Computed values

Crystal	Theory	Remark	Result
one K atom on a perfect, vacancy-free 1H-WS2 ML sheet (freestanding)	r2SCAN+rVV10	this method missed its lab check	E_ads at the most favorable site, referenced to the isolated atom, positive for binding 1.48 eV; saddle-point energy for passing through, measured from the free-atom limit 10.18 eV; formation energy at the most stable site, referenced to bulk K -0.56 eV; transition-state energy of through-layer migration, bulk potassium as reference 11.10 eV
one Pd atom on suspended single-layer 1H-MoSe2 with two vertically aligned Se vacancies, one per face	r2SCAN+rVV10	this method missed its lab check	E_ads at the most favorable site, referenced to the isolated atom, positive for binding 4.28 eV; saddle-point energy for passing through, measured from the free-atom limit -1.72 eV; formation energy at the most stable site, referenced to bulk Pd 0.16 eV; transition-state energy of through-layer migration, bulk palladium as reference 2.72 eV; energy at the most stable site relative to an adatom on the pristine sheet -1.79 eV; saddle-point energy for permeation through the sheet, relative to an adatom on the pristine sheet 0.77 eV